Relaxed structures from a DFT study of Cr on Ga's site at the threading edge (a-type) dislocation in GaN (P63mc)

They can include metastable forms and reference structures, such as a clean host or a free molecule. Learned potentials proposed many of the starting structures, and made any amorphous part.

The defect in the dipole's cell (CrGa339N340, charge -1, net moment 2 μB), relaxed in r2SCAN:
680
Lattice="27.1075 0 -0.0001 1.6682 27.6389 -0.0003 0 0 10.3674" pbc="T T T"
Ga 19.431 0.172 0.002
Ga 16.045 0.337 0.003
Ga 26.187 0.337 0
Ga 2.495 0.529 0
Ga 12.646 0.544 0.002
Ga 5.897 0.693 0.001
Ga 9.26 0.703 0.002
Ga 17.809 2.949 0
Ga 21.119 2.888 -0.001
Ga 0.701 3.077 -0.001
Ga 14.452 3.108 -0.001
Ga 4.121 3.278 0
Ga 11.044 3.318 -0.001
Ga 7.586 3.466 0.001
Ga 21.161 8.384 0
Ga 24.293 8.403 -0.001
Ga 18.04 8.451 0
Ga 27.404 8.511 0
Ga 14.959 8.593 0
Ga 3.334 8.716 0
Ga 19.648 11.202 0
Ga 22.713 11.162 -0.001
Ga 16.62 11.35 0
Ga 18.193 14.107 -0.001
Ga 12.226 14.521 -0.001
Ga 19.762 16.848 -0.001
Ga 16.789 17.068 -0.001
Ga 13.786 17.257 0.001
Ga 7.649 17.409 -0.001
Ga 10.734 17.381 0.001
Ga 21.335 19.638 0.045
Ga 15.426 19.99 0.002
Ga 6.066 20.15 -0.001
Ga 12.334 20.116 0.002
Ga 9.205 20.173 0.001
Ga 24.88 22.452 0.026
Ga 17.32 22.648 0.005
Ga 14.075 22.807 0.001
Ga 7.601 22.908 -0.001
Ga 10.839 22.898 0
Ga 22.761 25.002 0.003
Ga 19.305 25.184 0.007
Ga 26.243 25.228 -0.001
Ga 15.9 25.42 0.001
Ga 9.237 25.635 0
Ga 12.55 25.578 0
Ga 20.592 22.321 0.062
N 21.161 8.388 1.949
N 24.295 8.405 1.948
N 18.037 8.459 1.95
N 27.408 8.519 1.947
N 14.951 8.61 1.948
N 3.339 8.735 1.94
N 11.939 8.822 1.936
N 6.169 9.143 1.895
N 9.124 9.204 1.887
N 19.652 11.212 1.941
N 22.712 11.168 1.94
N 25.767 11.249 1.938
N 16.627 11.37 1.944
N 1.663 11.459 1.938
N 13.634 11.57 1.94
N 4.595 11.772 1.925
N 10.699 11.841 1.923
N 7.639 11.927 1.92
N 21.196 13.952 1.93
N 24.227 13.967 1.926
N 18.206 14.13 1.939
N 27.211 14.185 1.933
N 15.219 14.332 1.941
N 3.068 14.46 1.933
N 12.239 14.543 1.937
N 6.106 14.629 1.933
N 9.189 14.654 1.934
N 22.723 16.647 1.895
N 19.777 16.877 1.932
N 25.672 16.893 1.922
N 16.798 17.094 1.94
N 1.528 17.173 1.933
N 4.564 17.347 1.937
N 13.794 17.276 1.942
N 7.648 17.418 1.94
N 10.739 17.392 1.942
N 24.117 19.568 1.904
N 18.47 19.836 1.933
N 27.013 19.877 1.918
N 15.43 20 1.945
N 2.956 20.053 1.936
N 12.336 20.121 1.947
N 6.069 20.152 1.943
N 9.207 20.174 1.947
N 28.17 22.66 1.949
N 22.779 0.148 1.967
N 19.432 0.158 1.971
N 16.036 0.324 1.967
N 26.184 0.3 1.964
N 2.493 0.495 1.964
N 12.643 0.517 1.967
N 5.895 0.671 1.97
N 9.257 0.684 1.971
N 17.808 2.933 1.965
N 21.12 2.874 1.963
N 24.435 2.909 1.963
N 0.701 3.046 1.964
N 14.447 3.087 1.965
N 4.12 3.245 1.968
N 11.042 3.287 1.97
N 7.584 3.456 1.982
N 19.513 5.634 1.959
N 22.762 5.616 1.958
N 16.25 5.729 1.961
N 26.034 5.678 1.959
N 2.252 5.83 1.964
N 12.937 5.899 1.964
N 5.669 6.101 1.976
N 9.523 6.174 1.974
N 21.441 19.658 1.971
N 20.633 22.432 1.968
N 24.806 22.388 1.977
N 17.333 22.633 1.961
N 4.348 22.819 1.951
N 14.075 22.798 1.957
N 7.601 22.897 1.954
N 10.838 22.889 1.956
N 22.76 24.993 1.978
N 19.281 25.203 1.97
N 26.238 25.183 1.963
N 2.551 25.399 1.958
N 15.891 25.397 1.964
N 5.914 25.559 1.96
N 9.235 25.618 1.963
N 12.547 25.56 1.963
Cr 23.122 21.166 2.446
Ga 19.454 2.009 2.592
Ga 22.778 2 2.591
Ga 26.147 2.137 2.593
Ga 16.094 2.159 2.593
Ga 2.447 2.329 2.596
Ga 12.705 2.356 2.596
Ga 5.882 2.525 2.599
Ga 9.287 2.542 2.599
Ga 21.132 4.717 2.592
Ga 17.86 4.776 2.592
Ga 24.409 4.751 2.592
Ga 0.621 4.879 2.593
Ga 14.551 4.923 2.592
Ga 4.012 5.076 2.599
Ga 11.166 5.125 2.597
Ga 7.569 5.316 2.637
Ga 19.577 7.476 2.594
Ga 22.734 7.457 2.593
Ga 25.889 7.517 2.594
Ga 16.441 7.569 2.594
Ga 1.905 7.653 2.595
Ga 13.351 7.721 2.595
Ga 4.937 7.866 2.597
Ga 10.352 7.928 2.593
Ga 21.171 10.224 2.593
Ga 24.263 10.241 2.592
Ga 18.095 10.3 2.594
Ga 27.331 10.356 2.592
Ga 15.063 10.455 2.593
Ga 3.234 10.575 2.59
Ga 12.071 10.661 2.589
Ga 6.154 10.939 2.59
Ga 9.152 10.987 2.588
Ga 19.657 13.043 2.59
Ga 22.716 12.994 2.588
Ga 25.774 13.077 2.587
Ga 16.653 13.215 2.59
Ga 1.664 13.299 2.587
Ga 13.665 13.414 2.59
Ga 4.628 13.587 2.59
Ga 10.688 13.649 2.591
Ga 7.653 13.725 2.591
Ga 21.195 15.766 2.584
Ga 24.253 15.778 2.578
Ga 18.226 15.975 2.583
Ga 27.229 16.021 2.582
Ga 15.244 16.178 2.589
Ga 3.09 16.289 2.587
Ga 6.121 16.447 2.591
Ga 12.238 16.37 2.592
Ga 9.188 16.472 2.592
Ga 22.73 18.425 2.551
Ga 19.897 18.734 2.563
Ga 25.644 18.721 2.581
Ga 16.905 18.941 2.587
Ga 1.475 19.012 2.582
Ga 13.854 19.111 2.59
Ga 4.534 19.177 2.588
Ga 7.643 19.246 2.59
Ga 10.76 19.222 2.591
Ga 18.961 21.639 2.554
Ga 26.563 21.667 2.569
Ga 15.664 21.827 2.581
Ga 2.746 21.874 2.579
Ga 5.993 21.981 2.586
Ga 9.218 22.006 2.589
Ga 12.435 21.952 2.588
Ga 20.953 24.193 2.572
Ga 24.551 24.213 2.586
Ga 17.538 24.454 2.584
Ga 28 24.478 2.581
Ga 4.267 24.648 2.586
Ga 14.183 24.63 2.589
Ga 7.586 24.732 2.589
Ga 10.878 24.725 2.59
Ga 22.768 26.87 2.589
Ga 19.364 27.03 2.587
Ga 26.179 27.021 2.589
Ga 2.492 27.228 2.59
Ga 15.967 27.229 2.592
Ga 5.893 27.398 2.592
Ga 12.588 27.402 2.593
Ga 9.246 27.463 2.593
Ga 7.664 8.438 2.719
N 23.412 21.252 4.381
N 19.58 7.474 4.542
N 22.733 7.457 4.541
N 25.884 7.516 4.539
N 1.891 7.646 4.535
N 16.45 7.562 4.539
N 13.373 7.706 4.534
N 4.91 7.843 4.526
N 10.392 7.899 4.521
N 7.673 8.147 4.514
N 21.17 10.211 4.535
N 24.268 10.229 4.534
N 18.089 10.281 4.536
N 27.341 10.339 4.533
N 15.057 10.431 4.535
N 3.247 10.554 4.53
N 12.064 10.64 4.529
N 6.173 10.893 4.509
N 9.141 10.946 4.504
N 19.644 13.016 4.528
N 22.72 12.973 4.526
N 25.791 13.054 4.525
N 16.633 13.182 4.531
N 1.686 13.274 4.528
N 13.647 13.388 4.532
N 4.649 13.56 4.523
N 10.674 13.625 4.523
N 7.656 13.703 4.519
N 21.185 15.729 4.516
N 24.267 15.748 4.508
N 18.19 15.923 4.522
N 27.246 15.994 4.52
N 15.223 16.15 4.533
N 3.106 16.267 4.527
N 12.224 16.349 4.532
N 6.129 16.431 4.528
N 9.184 16.456 4.53
N 22.728 18.375 4.467
N 19.798 18.631 4.492
N 25.639 18.687 4.505
N 16.88 18.911 4.532
N 1.478 18.99 4.526
N 13.841 19.094 4.537
N 4.537 19.165 4.533
N 7.642 19.238 4.536
N 10.754 19.212 4.538
N 18.898 21.617 4.531
N 26.61 21.68 4.534
N 15.653 21.824 4.545
N 2.757 21.88 4.54
N 5.995 21.987 4.543
N 9.218 22.011 4.546
N 12.433 21.955 4.547
N 28.006 24.517 4.548
N 4.27 24.674 4.549
N 19.452 2.037 4.558
N 22.782 2.029 4.557
N 16.093 2.19 4.557
N 26.152 2.173 4.554
N 2.451 2.366 4.558
N 12.704 2.387 4.561
N 5.885 2.551 4.568
N 9.285 2.564 4.569
N 21.133 4.732 4.551
N 17.862 4.792 4.552
N 24.409 4.77 4.55
N 0.619 4.905 4.552
N 14.558 4.942 4.552
N 4.011 5.105 4.561
N 11.171 5.149 4.561
N 7.578 5.328 4.594
N 20.965 24.26 4.554
N 24.562 24.292 4.557
N 17.535 24.484 4.557
N 14.181 24.65 4.554
N 10.877 24.741 4.553
N 7.588 24.75 4.551
N 22.768 26.906 4.566
N 19.363 27.073 4.557
N 26.187 27.067 4.556
N 2.498 27.268 4.553
N 15.964 27.263 4.558
N 5.897 27.428 4.557
N 12.585 27.427 4.559
N 9.246 27.485 4.559
Ga 24.053 19.59 5.097
Ga 24.795 22.41 5.084
Ga 19.432 0.182 5.185
Ga 22.781 0.173 5.182
Ga 26.185 0.334 5.182
Ga 16.037 0.351 5.188
Ga 2.494 0.528 5.184
Ga 12.645 0.544 5.186
Ga 5.896 0.692 5.184
Ga 9.26 0.702 5.185
Ga 21.12 2.891 5.183
Ga 24.436 2.931 5.182
Ga 17.808 2.952 5.183
Ga 0.7 3.076 5.183
Ga 14.45 3.112 5.183
Ga 4.121 3.278 5.183
Ga 11.044 3.318 5.183
Ga 7.586 3.465 5.185
Ga 19.515 5.641 5.181
Ga 22.761 5.625 5.181
Ga 16.256 5.736 5.179
Ga 26.03 5.69 5.18
Ga 2.245 5.844 5.177
Ga 12.945 5.907 5.174
Ga 5.671 6.124 5.173
Ga 9.519 6.206 5.169
Ga 18.039 8.45 5.184
Ga 21.161 8.383 5.183
Ga 24.294 8.401 5.183
Ga 27.405 8.509 5.184
Ga 14.958 8.593 5.183
Ga 3.334 8.716 5.183
Ga 11.951 8.8 5.181
Ga 6.206 9.087 5.165
Ga 9.102 9.15 5.159
Ga 19.647 11.197 5.184
Ga 22.714 11.157 5.183
Ga 25.775 11.236 5.183
Ga 16.618 11.347 5.183
Ga 1.674 11.441 5.18
Ga 13.628 11.547 5.181
Ga 4.618 11.745 5.177
Ga 10.684 11.814 5.177
Ga 7.644 11.904 5.176
Ga 21.191 13.932 5.183
Ga 24.237 13.952 5.181
Ga 18.188 14.098 5.182
Ga 27.226 14.168 5.177
Ga 15.207 14.308 5.182
Ga 3.087 14.44 5.179
Ga 12.226 14.522 5.183
Ga 6.115 14.614 5.18
Ga 9.185 14.639 5.181
Ga 22.727 16.628 5.186
Ga 19.744 16.809 5.182
Ga 25.674 16.879 5.168
Ga 16.788 17.07 5.182
Ga 1.534 17.156 5.176
Ga 4.569 17.335 5.181
Ga 13.785 17.258 5.185
Ga 7.649 17.41 5.183
Ga 10.734 17.381 5.185
Ga 18.468 19.803 5.192
Ga 26.983 19.865 5.17
Ga 2.942 20.047 5.178
Ga 15.432 19.987 5.186
Ga 6.064 20.15 5.182
Ga 12.337 20.115 5.185
Ga 9.206 20.172 5.184
Ga 17.326 22.645 5.187
Ga 28.165 22.678 5.161
Ga 4.344 22.833 5.177
Ga 14.082 22.806 5.184
Ga 7.6 22.907 5.182
Ga 10.842 22.897 5.183
Ga 22.767 25.022 5.193
Ga 19.28 25.242 5.202
Ga 26.234 25.218 5.179
Ga 2.546 25.429 5.179
Ga 15.897 25.42 5.187
Ga 5.914 25.581 5.182
Ga 9.236 25.635 5.184
Ga 12.551 25.577 5.184
Ga 21.345 19.308 5.299
Ga 20.441 22.549 5.287
N 24.103 19.544 7.037
N 26.188 0.305 7.147
N 2.495 0.497 7.147
N 17.808 2.933 7.149
N 21.12 2.874 7.147
N 24.435 2.909 7.147
N 0.702 3.048 7.147
N 14.446 3.088 7.149
N 19.513 5.634 7.142
N 22.762 5.616 7.142
N 16.25 5.729 7.145
N 26.034 5.679 7.143
N 2.252 5.831 7.148
N 12.936 5.899 7.148
N 21.161 8.388 7.133
N 24.295 8.406 7.132
N 18.037 8.459 7.133
N 27.408 8.519 7.131
N 14.95 8.608 7.132
N 3.339 8.735 7.124
N 11.938 8.822 7.12
N 6.169 9.143 7.079
N 9.124 9.204 7.071
N 19.652 11.211 7.126
N 22.712 11.169 7.124
N 25.766 11.25 7.123
N 16.624 11.365 7.127
N 1.663 11.458 7.122
N 13.633 11.568 7.124
N 4.595 11.772 7.109
N 10.698 11.84 7.107
N 7.639 11.927 7.103
N 21.195 13.953 7.114
N 24.224 13.972 7.112
N 18.198 14.118 7.122
N 27.211 14.182 7.115
N 15.216 14.328 7.124
N 3.068 14.46 7.117
N 12.237 14.542 7.12
N 6.105 14.629 7.116
N 9.187 14.653 7.117
N 22.718 16.671 7.101
N 19.748 16.846 7.113
N 25.673 16.882 7.1
N 16.787 17.086 7.123
N 1.526 17.172 7.116
N 4.563 17.347 7.121
N 13.788 17.275 7.126
N 7.647 17.418 7.124
N 10.736 17.392 7.125
N 21.331 19.565 7.102
N 18.431 19.826 7.119
N 27.01 19.878 7.11
N 15.411 20.001 7.127
N 2.955 20.054 7.12
N 12.328 20.122 7.13
N 6.069 20.152 7.127
N 9.204 20.175 7.13
N 20.512 22.466 7.117
N 24.899 22.451 7.076
N 17.305 22.634 7.135
N 28.204 22.676 7.12
N 4.356 22.823 7.132
N 14.066 22.8 7.138
N 7.602 22.898 7.137
N 10.835 22.89 7.138
N 26.25 25.196 7.146
N 2.557 25.405 7.14
N 15.888 25.399 7.147
N 5.916 25.561 7.143
N 9.234 25.619 7.146
N 12.545 25.561 7.146
N 22.779 0.147 7.152
N 19.432 0.158 7.154
N 16.035 0.327 7.152
N 12.643 0.518 7.151
N 5.896 0.672 7.153
N 9.257 0.685 7.155
N 4.121 3.246 7.152
N 11.041 3.288 7.153
N 7.584 3.457 7.166
N 5.669 6.102 7.159
N 9.523 6.174 7.157
N 22.765 24.986 7.167
N 19.276 25.215 7.162
Ga 25.642 18.699 7.747
Ga 19.454 2.009 7.777
Ga 22.778 2.001 7.775
Ga 26.149 2.14 7.776
Ga 16.094 2.161 7.779
Ga 2.448 2.331 7.779
Ga 12.705 2.356 7.78
Ga 5.882 2.526 7.783
Ga 9.287 2.542 7.783
Ga 21.132 4.717 7.776
Ga 17.86 4.776 7.776
Ga 24.409 4.751 7.776
Ga 0.622 4.881 7.777
Ga 14.551 4.923 7.777
Ga 4.013 5.077 7.783
Ga 11.166 5.125 7.781
Ga 7.569 5.316 7.821
Ga 19.577 7.476 7.778
Ga 22.734 7.457 7.777
Ga 25.889 7.517 7.778
Ga 16.441 7.569 7.778
Ga 1.905 7.654 7.779
Ga 13.35 7.72 7.778
Ga 4.937 7.866 7.781
Ga 10.351 7.927 7.777
Ga 21.171 10.224 7.777
Ga 24.262 10.242 7.776
Ga 18.094 10.299 7.778
Ga 27.33 10.357 7.777
Ga 15.062 10.453 7.777
Ga 3.234 10.574 7.774
Ga 12.069 10.66 7.773
Ga 6.154 10.939 7.774
Ga 9.152 10.986 7.772
Ga 19.656 13.042 7.775
Ga 22.714 12.996 7.773
Ga 25.772 13.08 7.772
Ga 16.648 13.207 7.775
Ga 1.664 13.298 7.771
Ga 13.662 13.412 7.773
Ga 4.628 13.587 7.774
Ga 10.686 13.649 7.775
Ga 7.652 13.725 7.775
Ga 21.188 15.77 7.769
Ga 24.245 15.786 7.769
Ga 18.207 15.956 7.776
Ga 27.229 16.015 7.766
Ga 15.234 16.173 7.774
Ga 3.089 16.289 7.771
Ga 6.12 16.447 7.775
Ga 12.234 16.368 7.776
Ga 9.186 16.471 7.776
Ga 22.69 18.475 7.761
Ga 19.828 18.694 7.782
Ga 16.874 18.932 7.773
Ga 1.478 19.008 7.767
Ga 13.841 19.11 7.776
Ga 4.534 19.176 7.771
Ga 7.641 19.246 7.774
Ga 10.755 19.221 7.775
Ga 18.907 21.624 7.762
Ga 26.656 21.686 7.751
Ga 15.647 21.827 7.769
Ga 2.767 21.876 7.764
Ga 5.997 21.981 7.769
Ga 9.217 22.006 7.772
Ga 12.429 21.953 7.772
Ga 20.949 24.175 7.792
Ga 24.576 24.25 7.768
Ga 17.534 24.452 7.769
Ga 28.013 24.491 7.767
Ga 14.181 24.631 7.773
Ga 4.271 24.651 7.77
Ga 7.587 24.733 7.773
Ga 10.877 24.726 7.774
Ga 22.764 26.869 7.775
Ga 19.362 27.034 7.783
Ga 26.185 27.032 7.773
Ga 2.496 27.232 7.774
Ga 15.967 27.23 7.777
Ga 5.894 27.4 7.775
Ga 12.587 27.403 7.777
Ga 9.246 27.463 7.777
Ga 7.664 8.438 7.902
Ga 23.7 21.192 7.861
N 19.452 2.031 9.742
N 22.781 2.026 9.741
N 16.096 2.182 9.742
N 26.152 2.175 9.738
N 2.451 2.367 9.742
N 12.704 2.386 9.745
N 21.133 4.731 9.735
N 17.863 4.79 9.735
N 24.409 4.77 9.734
N 0.619 4.906 9.736
N 14.559 4.939 9.737
N 4.011 5.106 9.745
N 11.172 5.149 9.745
N 19.58 7.474 9.725
N 22.733 7.457 9.725
N 25.884 7.517 9.723
N 1.89 7.647 9.719
N 16.451 7.562 9.723
N 13.374 7.705 9.717
N 4.91 7.843 9.71
N 10.392 7.899 9.705
N 7.673 8.147 9.697
N 21.17 10.213 9.719
N 24.266 10.231 9.718
N 18.09 10.283 9.72
N 27.338 10.342 9.717
N 15.058 10.432 9.719
N 3.247 10.554 9.713
N 12.064 10.639 9.713
N 6.173 10.893 9.693
N 9.141 10.946 9.688
N 19.648 13.021 9.713
N 22.718 12.979 9.71
N 25.784 13.063 9.71
N 16.637 13.185 9.717
N 1.686 13.274 9.711
N 13.648 13.387 9.716
N 4.649 13.56 9.706
N 10.674 13.625 9.707
N 7.656 13.703 9.703
N 21.183 15.742 9.696
N 24.25 15.774 9.697
N 18.201 15.933 9.714
N 27.248 15.991 9.704
N 15.223 16.147 9.718
N 3.107 16.266 9.71
N 12.223 16.348 9.716
N 6.13 16.43 9.712
N 9.184 16.456 9.714
N 22.68 18.464 9.677
N 19.816 18.656 9.713
N 25.649 18.678 9.677
N 16.865 18.904 9.716
N 1.484 18.988 9.708
N 13.836 19.093 9.722
N 4.539 19.164 9.716
N 7.642 19.238 9.72
N 10.752 19.211 9.722
N 23.556 21.271 9.71
N 18.829 21.621 9.721
N 26.646 21.691 9.717
N 15.635 21.826 9.732
N 2.769 21.881 9.724
N 5.999 21.987 9.727
N 9.217 22.011 9.729
N 12.426 21.955 9.731
N 24.582 24.29 9.741
N 17.53 24.484 9.739
N 28.014 24.52 9.732
N 4.273 24.675 9.733
N 10.877 24.742 9.736
N 14.179 24.651 9.738
N 7.588 24.751 9.735
N 22.767 26.895 9.749
N 19.371 27.046 9.749
N 26.191 27.073 9.739
N 2.5 27.27 9.737
N 15.964 27.263 9.742
N 5.898 27.429 9.741
N 12.585 27.428 9.743
N 9.247 27.486 9.743
N 5.885 2.551 9.752
N 9.286 2.565 9.753
N 7.578 5.328 9.778
N 20.978 24.184 9.758
Ga 6.206 9.088 10.349
Ga 9.102 9.15 10.343
Ga 22.702 16.69 10.346
Ga 22.779 0.169 10.365
Ga 24.436 2.93 10.365
Ga 19.515 5.641 10.365
Ga 22.761 5.625 10.365
Ga 16.256 5.736 10.363
Ga 26.029 5.691 10.363
Ga 2.245 5.845 10.36
Ga 12.947 5.906 10.357
Ga 5.671 6.124 10.357
Ga 9.52 6.205 10.353
Ga 11.952 8.799 10.364
Ga 25.772 11.242 10.366
Ga 1.674 11.44 10.364
Ga 13.628 11.547 10.365
Ga 4.618 11.745 10.361
Ga 10.684 11.813 10.361
Ga 7.644 11.904 10.36
Ga 21.193 13.946 10.365
Ga 24.228 13.97 10.362
Ga 27.226 14.167 10.362
Ga 15.207 14.308 10.366
Ga 3.086 14.439 10.363
Ga 6.115 14.613 10.364
Ga 9.185 14.639 10.365
Ga 25.678 16.875 10.357
Ga 1.535 17.155 10.36
Ga 4.569 17.334 10.365
Ga 24.086 19.544 10.354
Ga 18.451 19.808 10.364
Ga 26.991 19.865 10.352
Ga 2.946 20.046 10.363
Ga 28.188 22.683 10.363
Ga 4.35 22.834 10.364
Ga 2.551 25.432 10.365
Ga 5.915 25.582 10.366
